Crystal; Space group; Case; Theory; Remark; Result
gas-phase reaction Ni(CH2CHCH2)Cp → NiHCp + CH2CCH2; -; -; transition-state theory on ωB97M-V//PBE0-D3(BJ) with Lindemann falloff; "this method missed its lab check on main-group rates; the saddle lies below the separated products; unsure, as CCSD(T) disagrees; a bond opens before this saddle, over an unknown barrier; the products need a change of spin"; log10 of an upper bound on the rate constant in s⁻¹ at 300 °C, in 100 Pa of N2 -1.9
bulk LaCl3; P63/m; etch reaction LaCl3(s) + H(Me2amd)(g) → LaCl2(Me2amd)(g) + HCl(g) (Me2amd = N,N'-dimethylacetamidinate); r²SCAN+rVV10; -; energy of the overall reaction per atom removed 3.66 eV